compound & space group & theory & remark & result & experiment \\
\hline
α-ZnP$_2$O$_6$ & - & HSE06 & - & calculated E$_g$^dir 7.07 eV; density 3.55 g/cc; ΔE vs. competing phases 10 meV/atom & ZnP2O6 (amorphous): density 2.88 g/cm³ (melt-quenched glass) \\
GaNbV$_2$O$_8$ & No. 8 & HSE06 & - & calculated E$_g$^dir 2.66 eV; density 4.54 g/cc; ΔE vs. competing phases 34 meV/atom & - \\
Ca$_2$Ga$_2$O$_5$ & No. 46 & HSE06 & - & calculated E$_g$^dir 4.03 eV; density 4.57 g/cc; ΔE vs. competing phases 24 meV/atom & - \\
SrMo$_2$O$_5$(SeO$_3$)$_2$ & No. 2 & HSE06 & - & calculated E$_g$^dir 3.77 eV; calculated band gap including spin-orbit coupling 3.68 eV & - \\
ErBiO$_3$ & No. 161 & HSE06 & 4f levels left out & calculated E$_g$^dir 4.46 eV; calculated band gap including spin-orbit coupling 3.88 eV & - \\
Li2FeI4 & Pnma & HSE06 & - & calculated E$_g$^dir 3.16 eV & - \\
BeGeAsP & Cc & HSE06 & - & calculated E$_g$^dir 1.71 eV; calculated band gap including spin-orbit coupling 1.31 eV & - \\
CuIn$_3$Se$_5$ & No. 20 & HSE06 & - & calculated E$_g$^dir 0.90 eV; calculated band gap including spin-orbit coupling 0.85 eV; density 5.39 g/cc; ΔE vs. competing phases 7 meV/atom & CuIn3Se5 (phase not stated): band gap 1.23 eV \\
PbCrO(BO$_3$) & No. 62 & HSE06 & - & calculated E$_g$^dir 3.39 eV; calculated band gap including spin-orbit coupling 3.18 eV & - \\
K$_5$AuAs$_2$ & No. 194 & HSE06 & - & calculated E$_g$^dir 1.10 eV; calculated band gap including spin-orbit coupling 1.00 eV & - \\
Mg$_2$GaPN$_4$ & No. 31 & HSE06 & - & calculated E$_g$^dir 4.07 eV; calculated band gap including spin-orbit coupling 4.07 eV; density 3.89 g/cc; ΔE vs. competing phases 32 meV/atom & - \\
SnBrF & No. 129 & rev-vdW-DF2 & - & calculated E$_g$^dir 2.00 eV & - \\